First-principles data

gas-phase ion-pair dissociation e⁻ + ZnH(SH) → Zn(SH)⁺ + H⁻ + e⁻ by ωB97M-V//ωB97X-D3(BJ) (remark: not checked against measurements) -> thermochemical threshold energy at 0 K 10.72 eV
gas-phase electron-impact dissociative ionization PtS + e⁻ → Pt⁺ + S + 2e⁻ by PBE0-D3(BJ)//ωB97X-D3(BJ) (remark: not checked against measurements; includes a large, rough spin-orbit shift) -> thermochemical threshold energy at 0 K 13.01 eV
electron-induced heterolytic cleavage of gas-phase ZrI into the Zr cation and the I anion by CCSD(T)//ωB97X-D3(BJ) (remark: not checked against measurements; a ground state's spin is unsure; an atom's spin-orbit lowering may be too small) -> thermochemical threshold energy at 0 K 6.71 eV
dissociative attachment process e + MoH2Cl4 → H + MoHCl4⁻ in the gas phase by r²SCAN-D4//ωB97X-D3(BJ) (remark: not checked against measurements; the neutral has a lower form) -> thermochemical threshold energy at 0 K -1.76 eV
gas-phase ion-pair formation e⁻ + La(vinyl)Cl2 → La(vinyl)Cl⁺ + Cl⁻ + e⁻ by CCSD(T)//ωB97X-D3(BJ) (remark: not checked against measurements) -> thermochemical threshold energy at 0 K 7.18 eV
gas-phase dissociative ionization e⁻ + Cu(OMe) → Cu + OCH3⁺ (rearranged) + 2 e⁻ by ωB97M-V//ωB97X-D3(BJ) (remark: not checked against measurements) -> thermochemical threshold energy at 0 K 9.64 eV
gas-phase dissociative electron attachment e⁻ + PtMe2(cod) → PtMe2⁻ + cod, cod: 1,5-cyclooctadiene by ωB97M-V//ωB97X-D3(BJ) (remark: not checked against measurements) -> thermochemical threshold energy at 0 K 1.59 eV
the gas-phase dissociative ionization e⁻ + SnH3(iPr) → SnH3 + iPr⁺ + 2 e⁻ by B2GP-PLYP-D3(BJ)//ωB97X-D3(BJ) (remark: not checked against measurements) -> thermochemical threshold energy at 0 K 9.92 eV
dissociative attachment process e + CrF4 → F + CrF3⁻ in the gas phase by B2GP-PLYP-D3(BJ)//ωB97X-D3(BJ) (remark: not checked against measurements) -> thermochemical threshold energy at 0 K 1.28 eV
the gas-phase dissociative ionization e⁻ + YH2(NH2) → YH(NH2)⁺ + H + 2 e⁻ by PBE0-D3(BJ)//ωB97X-D3(BJ) (remark: not checked against measurements) -> thermochemical threshold energy at 0 K 8.67 eV
electron-attachment-induced cleavage of vapor-phase SeBr4 into neutral SeBr3 and the atomic bromine anion by B2GP-PLYP-D3(BJ)//ωB97X-D3(BJ) (remark: not checked against measurements) -> thermochemical threshold energy at 0 K -1.99 eV
the gas-phase dissociative electron attachment e⁻ + As2H4 → AsH2AsH⁻ + H, parent molecule: diarsane by B2GP-PLYP-D3(BJ)//ωB97X-D3(BJ) (remark: not checked against measurements) -> thermochemical threshold energy at 0 K 1.49 eV